DFT results

RPBE//rev-vdW-DF2 run on cyclo[C(CH2CH3)CH2CH2CH2CH]* + * → cyclo[C(CH2CH3)CH2CH2CHCH]* + H* over Ir(111) finished: transition-state energy referenced to the vapor-phase reactant = 0.88 eV
ωB97M-V/SMD//B3LYP-D4 with no outer waters run on aqueous [Pd(OH)2(H2O)4]²⁺, octahedral, singlet finished: IAO charge on Pd = 1.69 e, IAO group charge averaged over the water ligands = 0.25 e, average IAO charge per hydroxide ligand = -0.34 e, net atomic charge of the most positive H from IAO population analysis = 0.467 e
B2GP-PLYP-D3(BJ)//ωB97X-D3(BJ) run on gaseous BMe2(NH3), name: amminedimethylboron (remark: not checked against measurements) finished: vertical IE = 5.43 eV, adiabatic ionization energy (AIE) = 4.51 eV
transition-state theory on optB88-vdW//r²SCAN+rVV10 run on methyl-terminated amorphous SiO2 with residual OH (2.8 Si-CH3 and 1.4 OH per nm²), a model of SiOCH, tricarbonyl(2,3-dimethylbutadiene)ruthenium adsorbed on a full inhibitor layer of (dimethylamino)trimethylsilane (bound by SiMe3(NMe2) + H* → SiC3H9* + C2H7N; 0.7 per nm²), lateral cell area: 1.45 nm² (remark: not checked against measurements; one patch of a glass that a learned potential made; the slab may have a lower form; with estimated vibrations) finished: log10(k_des/s⁻¹) for molecular desorption at 150 °C = 10.3, log10(k_des/s⁻¹) for molecular desorption at 250 °C = 11.9, log10(k_des/s⁻¹) for molecular desorption at 350 °C = 12.9
LAK on r²SCAN geometries run on amorphous In-Zn-O with In:Zn = 2:1, O atom (bonded to 3 In and 1 Zn at 1.98 to 2.34 Å), non-defective cell, melt-quench realization 2 (remark: such values missed their lab check; a learned potential made the glass) finished: oxygen-17 quadrupolar coupling C_Q = -1.68 MHz
PBEsol ΔSCF on r²SCAN+rVV10 geometries run on p(2×1)-O/Mo(110) (0.5 ML, threefold hollow), Cl atom (in ClH2Si; bonded to Si) of reacted SiH2Cl2 (split into ClH2Si (on O) and Cl (on Mo)), surface coverage 0.89 nm⁻² (remark: not checked against measurements; other products may be lower) finished: Cl 2p3/2 CLS vs. Si-bonded Cl in gas-phase SiH2Cl2 (WF of the adsorbate-free surface added) = -1.32 eV
vdW-DF2 run on EtOH adsorbed on bare NiSi(010), in the setting Pnma, whose b is the shortest axis, coverage 0.89 per nm², intact (remark: not checked against measurements; the thin slab distorts; the surface is metastable, as it has a lower form) finished: adsorption energy, defined as E(adsorbate/surface) − E(surface) − E(free adsorbate) = -0.62 eV
PBE0-D3(BJ) run on gas-phase reaction ZrBr(OMe)3 → Zr(OMe)3 + Br (remark: not checked against measurements) finished: BDE_298 = 432.4 kJ/mol, entropy of reaction, ΔS_rxn (T = 298 K, P = 1 bar) = 151 J/(mol K)
LC-ωPBE-D3(BJ)/SMD//B3LYP-D4 with no outer waters run on reaction [Fe(H2O)6]³⁺ + CH3S⁻ ⇌ [Fe(CH3S)(H2O)5]²⁺ + H2O in aqueous solution, ligand, in any protonation state: methanethiolate (remark: the same calculation in ωB97M-V/SMD missed its lab check; the method's mean absolute error on like measurements is 8.8 log units; a ligand is largely a radical, so the oxidation state is only formal) finished: log₁₀ K_bind (25 °C) = 33.4
RPBE//rev-vdW-DF2 run on dissociation of adsorbed N2 into 2 adsorbed N atoms on W(110) finished: energy barrier for the surface reaction from the adsorbed initial state = 0.34 eV, transition-state energy referenced to the vapor-phase reactant = -0.56 eV
r2SCAN run on melt-quenched amorphous InGaZnO4 (quench rate 3 K/ps), Ga atom (bonded to 4 O; to 5 O without the defect; 3.13 Å from the defect) at an O vacancy (charge +2; the missing O was bonded to 1 In, 1 Ga and 2 Zn; nearest metals Zn at 1.8 Å, Zn at 1.8 Å, Ga at 2.7 Å, In at 3.0 Å and Zn at 3.0 Å) (remark: not checked against measurements; a learned potential made the glass; includes a lasting rearrangement of the glass; without the cell's charged background, about 0.2 eV higher per unit of positive charge; with the core hole its sign may differ) finished: ΔEB(Ga 1s, initial state) with respect to the pristine-film Ga average = 0.28 eV, defect-induced initial-state shift in the Ga 1s binding energy of the same atom = 0.25 eV
PBEsol run on polar o-HfO2 with 6.25% of the cations replaced by Gd and 1.56% of the O sites left vacant as compensation, (001) layer strained biaxially by -3%, random alloy modelled by a single Hf30Gd2O63 SQS, no domain walls, long axis as 1 and polarization direction as 3, fluorite taken as the nonpolar reference (remark: not checked against measurements) finished: stiffness tensor element c44 = 89 GPa, stiffness tensor element c55 = 93 GPa, stiffness tensor element c66 = 138 GPa
binary-encounter-Bethe (BEB) theory on Hartree-Fock orbitals with an ωB97M-V threshold run on gaseous HCOOH, name: formic acid (remark: not checked against measurements) finished: electron kinetic energy at the ionisation cross-section peak (E_peak) = 98 eV
scalar-relativistic r²SCAN run on an isolated pair of neutral O and Re atoms, lowest electronic state found finished: energy spacing of the two most stable electronic configurations identified at an interatomic distance of 0.2 Å = 0.64 eV, energy spacing of the two most stable electronic configurations identified at an interatomic distance of 0.25 Å = 0.55 eV, energy spacing of the two most stable electronic configurations identified at an interatomic distance of 0.35 Å = 0.86 eV, energy spacing of the two most stable electronic configurations identified at an interatomic distance of 0.4 Å = 0.51 eV, energy spacing of the two most stable electronic configurations identified at an interatomic distance of 0.45 Å = 0.35 eV, energy spacing of the two most stable electronic configurations identified at an interatomic distance of 0.5 Å = 0.12 eV
r²SCAN+rVV10//rev-vdW-DF2 run on the reaction RhH(CO)* → Rh(CO)* + H* on Rh(111) (remark: the same calculation in rev-vdW-DF2 missed its lab check; the slab's lower magnetic state isn't used) finished: energy barrier for the surface reaction from the adsorbed initial state = 0.34 eV
RPBE//rev-vdW-DF2 run on H transfer from CH3CH2OH* to iPr-amd* to form HiPr-amd* and CH3CH2O* on Cu(111), HiPr-amd: N,N'-diisopropylacetamidine, iPr-amd: N,N'-diisopropylacetamidinate (remark: not checked against measurements) finished: reaction energy with each species adsorbed separately = -0.35 eV